Simulation summary

| crystal | space group | case | lab value | functional | remark | work function φ [eV] |
|---|---|---|---|---|---|---|
| (110) B2 RuTi surface | Pm3̄m, cubic | 10.8 Å film | - | LDA | - | 4.39 |
| (101̄0) Al₃Pd₂PtZr₃ surface | P6̄2m, hexagonal | 17.9 Å film | - | r²SCAN+SOC | - | 3.59 |
| ScY₂Mg | - | slab model of the (110) surface, about 7 Å thick, with Al for the outermost Mg | - | LDA | - | 3.28 |
| (112̄0) rhombohedral MnCoLa₂O₆ surface | - | 5.5 Å film | - | PBEsol | - | 4.78 |
| (110) Au₅Pd₄ surface | I4/mmm, tetragonal | 12.0 Å film | - | HSE06 | - | 5.28 |
| (112̄0) Ni₂PtSi₃ surface | R3m, rhombohedral | 5.6 Å film | - | MS0 | doubtful: the cells may differ in a second way, such as a distortion that only some of them made, so their differences needn't come from the stated change | 4.94 |
| (101̄0) Al₃Zn₂NiY₃ surface | P6̄2m, hexagonal | 18.0 Å film | - | BLYP | - | 2.07 |
| (101) PdSe surface | P4₂/mmc, tetragonal | 9.5 Å film | - | PBEsol | - | 5.21 |
| (112̄0) SmRbSe₂ surface | R3̄m, rhombohedral | 4.3 Å film | - | PBEsol | - | 4.42 |
| (001) B31 NiSi surface | - | 8.3 Å film | NiSi (Pnma): work function = 4.82 eV | r2SCAN | - | 4.55 |
| (010) Al₃Ag surface | Pmmn, orthorhombic | 6.0 Å film | - | PBEsol | - | 4.44 |
| BiAu₄Pd₄ | - | slab model of the (100) surface, about 9 Å thick (on the ordered crystal's own axes), with Li for the outermost Au | - | HSE06 | - | 3.94 |
| (112̄0) Bi₂YLa surface | R3̄m, rhombohedral | 11.3 Å film | - | r2SCAN | - | 3.68 |
| InSb₂Se | - | two-dimensional crystal | - | TM | doubtful | 5.29 |
| (110) TaHfC₂ surface | P4/nmm, tetragonal | 9.0 Å film | - | r²SCAN+SOC | - | 3.52 |
| (010) MoTi₅C₆ surface | C2/m, monoclinic | 13.7 Å film | - | r2SCAN | - | 3.48 |